DFT results

clean Si(001)-2×1, reaction Ge2H6(g) → Ge2H5* + H* (dissociative adsorption) at neighbouring atoms of two dimers in one row (bare Si and bare Si), 2.36 nm² cell by transition-state theory on RPBE//r²SCAN+rVV10 (remark: r2SCAN+rVV10 missed its lab check on barriers) -> log10(rate/s⁻¹) per free site from the gas at 1 Torr, 400 °C -0.9, log10(rate/s⁻¹) per free site from the gas at 1 Torr, 600 °C -0.4, log10(rate/s⁻¹) per free site from the gas at 1 Torr, 800 °C -0.1, log10(rate/s⁻¹) per free site from the gas at 1 Torr, 1000 °C 0.1